Formula, Space group, System, Theory, Atomic volume [Å³/atom]
Hg₂AsI₂, P1̄, under 2 GPa pressure, PET-MAD-S 1.6+D3(BJ) (machine-learned potential), 30.5
D022 VAl₃, -, [100] axis strained uniaxially by -0.8%, TM, 14.3
Lu₃GeS₂, P3̄m1, -, HSE06, 21.3
Cd₂ZnSe₃, I4̄m2, -, r2SCAN, 26.7